[PBE0-D3(BJ)//ωB97X-D3(BJ)] the gas-phase dissociation HF → F + H (remark: not checked against measurements): bond strength (BDE, 0 K) = 5.63 eV
[rev-vdW-DF2] an adlayer of iPr-amd on Al/Co-terminated CoAl(110), 1.6 nm² cell, iPr-amd: N,N'-diisopropylacetamidinate: Φ(θ = 1.3 nm⁻²) = 3.65 eV, q_Bader per adsorbate (average, 1.3 nm⁻²) = -1.32 e, Φ(θ = 1.9 nm⁻²) = 3.24 eV, q_Bader per adsorbate (average, 1.9 nm⁻²) = -1.11 e